{"compound": "Mn2IrBa3O9", "space_group": "R3m", "system": "biaxially strained by -4.5% in the (0001) plane", "method": "MACE-MPA-0 (machine-learned potential)", "energy difference ΔE with respect to the unstrained lattice [meV atom⁻¹]": 36.51, "half-trace of the in-plane stress tensor (compression negative) [GPa]": -10.07}
{"compound": "GaSc2Y2N5", "space_group": "R3m", "system": "biaxially strained by -3% in the (0001) plane", "method": "SevenNet-l3i5 (machine-learned potential)", "energy difference ΔE with respect to the unstrained lattice [meV atom⁻¹]": 27.55, "half-trace of the in-plane stress tensor (compression negative) [GPa]": -12.07}
{"compound": "In2Mn3Re3C2", "space_group": "P-4m2", "system": "biaxially strained by -4.5% in the (001) plane", "method": "MACE-MPA-0 (machine-learned potential)", "remark": "not the ground state", "energy difference ΔE with respect to the unstrained lattice [meV atom⁻¹]": 73.86, "half-trace of the in-plane stress tensor (compression negative) [GPa]": -22.36}
{"compound": "ordered GaP0.5As0.5", "space_group": "P-4m2", "system": "biaxially strained by +0.5% in the (100) plane", "method": "GFN1-xTB (tight binding)", "energy difference ΔE with respect to the unstrained lattice [meV atom⁻¹]": 0.407, "half-trace of the in-plane stress tensor (compression negative) [GPa]": 0.591}
{"compound": "ordered W0.5Mo0.5N", "space_group": "R3", "system": "+2.4% equibiaxial strain in (11-20), other strain components zero", "method": "GGA-PBEsol", "remark": "doubtful", "energy difference ΔE with respect to the unstrained lattice [meV atom⁻¹]": 32.61}
{"compound": "Ni3CoFe4", "space_group": "P4mm", "system": "biaxially strained by +2.4% in the (100) plane", "method": "MEAM (force field)", "energy difference ΔE with respect to the unstrained lattice [meV atom⁻¹]": 13.39, "half-trace of the in-plane stress tensor (compression negative) [GPa]": 7.554}
{"compound": "SiO2", "space_group": "P6222", "system": "-1.2% biaxial strain in the (0001) plane", "method": "GGA-PBE", "energy difference ΔE with respect to the unstrained lattice [meV atom⁻¹]": 1.990, "half-trace of the in-plane stress tensor (compression negative) [GPa]": -1.720}
{"compound": "hcp copper", "system": "biaxially strained by +3% in the (11-20) plane", "method": "MACE-MPA-0 (machine-learned potential)", "energy difference ΔE with respect to the unstrained lattice [meV atom⁻¹]": 13.89, "half-trace of the in-plane stress tensor (compression negative) [GPa]": 6.125}
{"compound": "strontium aluminum niobate", "space_group": "P4/mmm", "system": "biaxially strained by +0.8% in the (001) plane", "method": "DFT-LDA", "energy difference ΔE with respect to the unstrained lattice [meV atom⁻¹]": 1.821, "half-trace of the in-plane stress tensor (compression negative) [GPa]": 3.253}
{"compound": "GaAl5As4Sb2", "space_group": "P1", "system": "+2% equibiaxial strain in (100), other strain components zero", "method": "CHGNet 0.3.0 (machine-learned potential)", "energy difference ΔE with respect to the unstrained lattice [meV atom⁻¹]": 6.449, "half-trace of the in-plane stress tensor (compression negative) [GPa]": 1.964}
{"compound": "SnTiBa2O6", "space_group": "P4/mmm", "system": "biaxially strained by -3% in the (110) plane", "method": "DFT-LDA", "remark": "doubtful", "energy difference ΔE with respect to the unstrained lattice [meV atom⁻¹]": 30.14}
{"compound": "niobium pentoxide", "space_group": "Pmmn", "system": "biaxially strained by -3% in the (010) plane", "method": "GGA-PBEsol", "energy difference ΔE with respect to the unstrained lattice [meV atom⁻¹]": 23.25, "half-trace of the in-plane stress tensor (compression negative) [GPa]": -9.203}
{"compound": "ordered BaZr0.5Ti0.5O3", "space_group": "Fm-3m", "system": "+1% axial strain in the [001] direction", "method": "TPSS", "remark": "doubtful: it includes the strain energy of another functional's geometry", "energy difference ΔE with respect to the unstrained lattice [meV atom⁻¹]": -1.093}
{"compound": "ordered Si0.375Ge0.625", "space_group": "P-43m", "system": "biaxially strained by -1% in the (001) plane", "method": "Tersoff (force field)", "energy difference ΔE with respect to the unstrained lattice [meV atom⁻¹]": 2.101, "half-trace of the in-plane stress tensor (compression negative) [GPa]": -1.576}
{"compound": "NbTiPb2O6", "space_group": "P4/mmm", "system": "under uniaxial strain of -4.5% in the [110] direction, other dimensions fixed", "method": "MACE-MPA-0 (machine-learned potential)", "energy difference ΔE with respect to the unstrained lattice [meV atom⁻¹]": 23.44, "tension-positive uniaxial stress [GPa]": -13.36}
{"compound": "ordered MoS0.25Se0.25Te1.5", "space_group": "P3m1", "system": "biaxially strained by +1.6% in the (0001) plane", "method": "DFT-LDA", "energy difference ΔE with respect to the unstrained lattice [meV atom⁻¹]": 5.779, "half-trace of the in-plane stress tensor (compression negative) [GPa]": 2.757}
{"compound": "CuNi2Co", "space_group": "C2/m", "system": "biaxially strained by +2% in the (001) plane", "method": "PET-OMat-S (machine-learned potential)", "energy difference ΔE with respect to the unstrained lattice [meV atom⁻¹]": 7.095, "half-trace of the in-plane stress tensor (compression negative) [GPa]": 4.976}
{"compound": "ordered In0.5Al0.25Ga0.25N", "space_group": "Cm", "system": "+1% equibiaxial strain in (100), other strain components zero", "method": "GFN1-xTB (tight binding)", "energy difference ΔE with respect to the unstrained lattice [meV atom⁻¹]": 1.814, "half-trace of the in-plane stress tensor (compression negative) [GPa]": 1.913}
{"compound": "germanium selenide", "system": "atomically thin sheet, in-plane εxx = εyy = -1%", "method": "DFT-LDA", "energy difference ΔE with respect to the unstrained lattice [meV atom⁻¹]": 1.807, "average in-plane stress (tensile positive) [N/m]": -0.521}
{"compound": "yttrium chromite", "space_group": "R-3c", "system": "-1.5% equibiaxial strain in (0001), other strain components zero", "method": "PET-OMat-S (machine-learned potential)", "energy difference ΔE with respect to the unstrained lattice [meV atom⁻¹]": 8.633, "half-trace of the in-plane stress tensor (compression negative) [GPa]": -7.675}
{"compound": "ordered In0.6Ga0.4Sb", "space_group": "R3m", "system": "+1.5% equibiaxial strain in (0001), other strain components zero", "method": "DFT-LDA", "energy difference ΔE with respect to the unstrained lattice [meV atom⁻¹]": 5.113, "half-trace of the in-plane stress tensor (compression negative) [GPa]": 1.650}
{"compound": "VTaO5", "space_group": "Cm", "system": "+4.5% axial strain in the [100] direction", "method": "PET-OMAD-S (machine-learned potential)", "energy difference ΔE with respect to the unstrained lattice [meV atom⁻¹]": 14.60, "tension-positive uniaxial stress [GPa]": 8.352}
{"compound": "W2InCuO8", "space_group": "C2/c", "system": "biaxially strained by -2.4% in the (100) plane", "method": "PET-OMAD-S (machine-learned potential)", "energy difference ΔE with respect to the unstrained lattice [meV atom⁻¹]": 8.271, "half-trace of the in-plane stress tensor (compression negative) [GPa]": -4.931}
{"compound": "Sn2La3Ca3", "space_group": "Pmmm", "system": "biaxially strained by -3% in the (001) plane", "method": "PET-MAD-S 1.6 (machine-learned potential)", "energy difference ΔE with respect to the unstrained lattice [meV atom⁻¹]": 13.56, "half-trace of the in-plane stress tensor (compression negative) [GPa]": -2.427}